Calculated properties

Calculations on a (100) slab of orthorhombic Ba₈SnO₆ (Amm2, No. 38) with RPBE yield a carbon adsorption energy calculated with the RPBE functional of 3.46 eV. Calculations on hexagonal YNb₃O₆ (P6₃22, No. 182) with r2SCAN yield a D_calc of 6.03 g/cm3, a formation energy ΔE_cp relative to the most competing phases of -25 meV atom⁻¹ and a cohesive energy E_c of 7.04 eV/atom. Calculations on a neutral In vacancy defect (Vac_In) in tetragonal Zr₇RhInAl (P4/mmm, No. 123) (In-rich) with r2SCAN yield an energy of formation of 3.68 eV. Calculations on triclinic K₁₁Pt₄(HSO₃)₄(SO₃)₄Br₂Cl₇ (P1, No. 1) with r2SCAN yield an atomic volume of 19.1 Å³/atom. With DD-r2SCANH with spin-orbit coupling, we obtain for Lu2SiO4(SO4) (I-4m2) a calculated electronic band gap of 8.72 eV. With r2SCAN+rVV10, we obtain for BiInSe3 (R3m) a D_calc of 6.33 g/cm3 and a cohesive energy E_c of 3.18 eV/atom. Calculations on Rh5Pt2 (R-3m) with r2SCAN yield a D_calc of 15.12 g/cm3, a formation energy ΔE_cp relative to the most competing phases of 21 meV atom⁻¹, a cohesive energy E_c of 5.51 eV/atom and a total DOS at the Fermi energy of 1.39 per eV per atom. Calculations on triclinic Ni₂Pd₄Cu₃In₃ (P1̄, No. 2) with r2SCAN yield an atomic volume of 14.5 Å³/atom. Calculations on rhombohedral NaHf₄N₅ (R3̄m, No. 166) with r2SCAN yield a bulk modulus of 180 GPa. With r2SCAN, we obtain for tetragonal Ce₇In₃O₂ (I4/mmm, No. 139) (remark: the magnetic order is undecided) a magnetic moment of 0.00 μB/atom. With r2SCAN+rVV10, we obtain for monoclinic MoTeF₁₂ (P2₁/m, No. 11) a shear elastic modulus of 10 GPa and a modulus of elasticity of 23 GPa. Calculations on monoclinic GdY₂Sc₂ZrO₈(O₂)₂ (Cm, No. 8) with r2SCAN yield a formation energy from the elements of -3.18 eV/atom.